DFT results

[r²SCAN+rVV10] La3SbTe2 (C2/c): Vzz(Sb) = -1.29 ×10²¹ V/m², EFG asymmetry parameter η at the Sb site = 0.13, magnitude of CQ(Sb) = 16.9 MHz, highest nuclear quadrupole resonance frequency of antimony = 5.06 MHz
[r²SCAN] As2InK3O8 (C2/m, #12): average volume of potassium atoms by Bader partitioning = 18.9 Å3, average volume of indium atoms by Bader partitioning = 11.7 Å3, average volume of arsenic atoms by Bader partitioning = 7.7 Å3, average volume of oxygen atoms by Bader partitioning = 16.2 Å3
[r²SCAN+rVV10] ordered SnSe1.5S0.5 (Pmn21, #31): average volume of tin atoms by Bader partitioning = 16.1 Å3, average volume of selenium atoms by Bader partitioning = 30.9 Å3, average volume of sulfur atoms by Bader partitioning = 28.7 Å3
[r²SCAN+rVV10 shifted to the HSE06 gap] AgCsS3Zr (P21/m, #11): refractive index n (λ → ∞) = 2.47, high-frequency dielectric constant = 6.09, refractive index at 589 nm = 2.71, birefringence in the long-wavelength limit = 0.237, birefringence at a wavelength of 589 nm = 0.368, direct absorption edge (α = 1 μm⁻¹) = 2.34 eV
[r²SCAN+U+rVV10] Cl6SnTlV (P312, #149): magnitude of CQ(V) = 8.61 MHz, highest nuclear quadrupole resonance frequency of vanadium = 1.84 MHz, Vzz(Cl) = -8.30 ×10²¹ V/m², EFG asymmetry parameter η at the Cl site = 0.63, magnitude of CQ(Cl) = 16.4 MHz, highest nuclear quadrupole resonance frequency of chlorine = 8.71 MHz
[r²SCAN] GaN4Zr6 (Cmcm, #63): small-sphere absorption in water over the 400–700 nm range = 19 μm²/μm³, small-sphere absorption in water over the 700–1350 nm range = 5.1 μm²/μm³
[r²SCAN+rVV10] La4MgTe7 (Cm, #8): electron effective mass mn* (density of states) = 0.71 m0, Nc at 300 K = 1.5e+19 per cm³, gap to the next-higher conduction band = 0.28 eV, mh* = 0.58 m0, hole DOS effective mass = 0.74 m0, VB effective density of states at 300 K = 1.6e+19 per cm³
[r²SCAN] GaMn2Ti3 (P4/mmm, #123): lightness (L*) = 82, CIELAB a* = -2, color parameter b* = 0.00, C* = 2
[r²SCAN+rVV10] Sb3Sn (Pmm2, #25), recoil-free γ-ray resonance absorption by tin-119: isomeric shift of Sn referred to CaSnO3 or SnO2 = 2.53 mm/s, quadrupole splitting ΔEQ of Sn = -0.22 mm/s, Vzz(Sn) = 2.64 ×10²¹ V/m², EFG asymmetry parameter η at the Sn site = 0.00
[r²SCAN] Bi2Hf3VZr3 (P-62m, #189): unsigned on-site spin magnetic moment (V, w/ SOC) = 0.85 μ_B, net spin moment μS from a spin-orbit calculation = 1.07 μB per formula unit
[r²SCAN+rVV10] BaAgVTe3 (P21/m): density of states at the Fermi energy including spin-orbit interaction = 0.40 per eV per atom
[r²SCAN+rVV10] C12H26S2 (P-1): stiffness matrix element C45 = -6.5 GPa, stiffness matrix element C46 = -4.9 GPa, stiffness matrix element C56 = 3.8 GPa
[r²SCAN + SOC] CsNaAgH3 (P21/m): valence-band spin splitting = 0.00 meV, valence-band spin-splitting constant = 0.00 eV Å, conduction-band spin splitting Δc = 0.00 meV, conduction band spin splitting parameter αc = 0.00 eV Å
[r²SCAN] AgSrY2 (P4mm, #99): Y 4d orbital occupancy per atom = 2.1, band center ε_4d − EF of occupied Y states = -1.07 eV, Ag 4d orbital occupancy per atom = 9.8, band center ε_4d − EF of occupied Ag states = -5.10 eV
[r²SCAN+rVV10] BBiY3 (Pm-3m, #221): Y 4d orbital occupancy per atom = 2.0, band center ε_4d − EF of occupied Y states = -2.18 eV, B 2p orbital occupancy per atom = 2.6, band center ε_2p − EF of occupied B states = -1.70 eV, Bi 6s orbital occupancy per atom = 1.6, band center ε_6s − EF of occupied Bi states = -11.53 eV
[r²SCAN+rVV10 shifted to the HSE06 gap] AgS5Sr2U (Cmc21, #36): refractive index n (λ → ∞) = 2.53, high-frequency dielectric constant = 6.41, refractive index at 589 nm = 2.83, birefringence in the long-wavelength limit = 0.249, birefringence at a wavelength of 589 nm = 0.399, direct absorption edge (α = 1 μm⁻¹) = 1.52 eV
[r²SCAN] Ag2FePd8 (C2/m, #12): net magnetization = 0.5 μ_B/atom
[r²SCAN] AlAu4CaMg2 (R-3m, #166): density of states at the Fermi level = 0.34 per eV per atom
[r²SCAN+rVV10] Ba6O2Rh (C2/m, #12): stiffness matrix element C46 = 1.7 GPa
[r²SCAN shifted to the HSE06 gap] CaP2Zn2 (P-3m1, #164): calculated offset of the absorption onset above the band gap = 1.10 eV, direct absorption edge (α = 10 μm⁻¹) = 3.12 eV, direct-transition absorption coefficient α(589 nm) = 0.11 per μm, ideal PCE at 0.5 μm absorber thickness (direct transitions only) = 7.6 %
[r²SCAN] Al2BaIr (R3m, #160): Im ε_inter at ħω = 0.5 eV = 23, Im ε_inter at ħω = 0.75 eV = 40, Im ε_inter at ħω = 1 eV = 28, Im ε_inter at ħω = 1.25 eV = 25, Im ε_inter at ħω = 1.5 eV = 19, Im ε_inter at ħω = 2 eV = 9.0
[r²SCAN+rVV10 shifted to the HSE06 gap] Cl6Fr2NaY (Fm-3m, #225): direct absorption edge (α = 10 μm⁻¹) = 6.82 eV, direct-transition absorption coefficient α(589 nm) = 0.00 per μm, ideal PCE at 0.5 μm absorber thickness (direct transitions only) = 0.0 %
[r²SCAN] FeH6Sr2 (Fm-3m, #225): electron effective mass mn* (density of states) = 2.7 m0, Nc at 300 K = 1.1e+20 per cm³, gap to the next-higher conduction band = 1.34 eV, mh* = 26 m0, hole DOS effective mass = 39 m0, VB effective density of states at 300 K = 6.2e+21 per cm³
[r²SCAN] Ga2PaRu (P21/m, #11): Vzz(Ru) = 21.5 ×10²¹ V/m², EFG asymmetry parameter η at the Ru site = 0.22, magnitude of CQ(Ru) = 239 MHz, highest nuclear quadrupole resonance frequency of ruthenium = 70.9 MHz, Vzz(Ga) = 5.17 ×10²¹ V/m², EFG asymmetry parameter η at the Ga site = 0.73